Task: estimate the PBEsol on HSE06 geometries result for Ti-site Ag in antiferrodistortive O3SrTi (charge state -2, total spin 1/2, approximate point group Ci (-1)) (remark: some of the distortion may be the host's own).
Answer: net spin on all the Ag atoms 0.45 electrons, net spin on all the O atoms 0.48 electrons, net spin on all the Sr atoms -0.01 electrons and net spin on all the Ti atoms 0.08 electrons